{"formula": "amorphous SiO2 with 4.1 OH/nm²", "case": "band of the bend of OH bonded to Si (mixed with the motion of the slab's own bonds; the 3rd highest in wavenumber of 3 such; one mode per cell) at the reacting site before the step O-H* + SiMe3(NEt2) → O-SiMe2(NEt2)* + CH4, 1.5 nm² supercell", "xc": "PBEsol", "remark": "not checked against measurements; one small patch, and a learned potential made the glass; less sure, as it couples to atoms that were held; rough, from few k-points", "I_IR per cell (in-plane, x + y) [km/mol]": 360}
{"formula": "Ni(CH2CHCH2)* + H* → Ni* + CH3CHCH2* on Ni2Al3 (10-11), Al-terminated surface", "xc": "harmonic transition-state theory on r²SCAN+rVV10//rev-vdW-DF2", "remark": "the same calculation in rev-vdW-DF2 missed its lab check on barriers; the surface itself rearranges; the saddle is only one stage's, and another may be higher; DFT didn't follow the whole path", "log10 of the forward rate constant in s⁻¹ at 200 °C, per site at unit coverages": -5.9, "log10 of the forward rate constant in s⁻¹ at 300 °C, per site at unit coverages": -2.7, "log10 of the forward rate constant in s⁻¹ at 400 °C, per site at unit coverages": -0.5}
{"formula": "reaction HCOOH* → HCOO* + H* on Ru(10-15) precovered with 0.6 p-cymene per nm²", "case": "1.69 nm² cell, cymene: p-cymene", "xc": "RPBE//rev-vdW-DF2", "remark": "an adsorbed state may be short-lived; the search may have missed a lower arrangement of the layer", "activation energy (E_a) relative to the adsorbed reactant state [eV]": 0.64}
{"formula": "O interstitial near the amorphous La2O3/amorphous SiO2 interface", "case": "4.4 Å deep in a-La2O3 from interface 1, coordination 2 La + 1 Si (q = +2), 2 La + 1 Si (q = -2)", "xc": "HSE06", "remark": "one site in one model; a metastable level; includes a wider rearrangement of the stack; the defect moves or rebonds away from this site; its depth differs with its charge; this method missed its lab check; includes rebonding", "unrelaxed trap level (-1 → -2, initial-state geometry) above the valence band top of amorphous La2O3 [eV]": 2.84, "lattice relaxation energy following the vertical -1 → -2 transition [eV]": 1.74, "unrelaxed trap level (-2 → -1, initial-state geometry) above the valence band top of amorphous La2O3 [eV]": -0.07, "lattice relaxation energy following the vertical -2 → -1 transition [eV]": 1.16, "mass-weighted displacement ΔQ between charge states -1 and -2 [amu^½ Å]": 15.5}
{"formula": "Si40C44H60 model of a-SiC:H at 42 at% H", "case": "reaction Si-C + HCl → Si-Cl + H-C of one molecule with one Si-C bond, for cleavage of one typical Si–C bond of length 1.88 Å, Si center bound to 4 C, departing C bound to 2 H and 2 Si, angles at C of 107°, 108° and 111° to the bond", "xc": "PBE0-D3(BJ) on r²SCAN+rVV10 geometries", "remark": "the glass is a bond-switching model", "theoretical electronic gap of the cell at k = 0 before the gas molecule enters [eV]": 4.32, "theoretical supercell band gap at Γ with the unreacted molecule nearby [eV]": 4.31, "theoretical electronic gap of the cell at k = 0 in the transition state (TS) [eV]": 3.28, "theoretical Γ-point band gap of the product supercell [eV]": 4.36}
{"formula": "IGZO", "sg": "P2/m", "case": "Al substituting for Zn neighboring the O self-interstitial, ordered cations, spin moment of 0 μB in the +1 charge state and 1 μB in the 0 charge state, with the +1 state in a metastable geometry", "xc": "r2SCAN", "remark": "one charge is never the lowest (negative U)", "mass-weighted displacement ΔQ between charge states +1 and 0 [amu^½ Å]": 5.17, "largest single-atom relaxation between charge states +1 and 0 [Å]": 0.73}
{"formula": "reaction MoO2(acac)2* → MoO2(acac)* + acac* on Mo(321) precovered with 7.8 O per nm²", "case": "1.67 nm² cell, acac: acetylacetonate", "xc": "r²SCAN+rVV10//rev-vdW-DF2", "remark": "the same calculation in rev-vdW-DF2 missed its lab check on clean surfaces' barriers; DFT didn't follow the whole path", "activation energy (E_a) relative to the adsorbed reactant state [eV]": 1.15, "E_TS − E(gas-phase reactant) [eV]": -3.19}
{"formula": "AlH adsorbed on Al-terminated NiAl(100)", "xc": "rev-vdW-DF2", "shortest adsorbate-surface Al-Al bond length [Å]": 2.68, "Al–H bond length in the adsorbate [Å]": 1.60}